Simulation summary

compound	symmetry	method	lattice parameter along the a axis [Å]	b-axis length [Å]	lattice parameter c [Å]
YNaO2	C2/c, No. 15	r²SCAN	6.621	13.20	5.930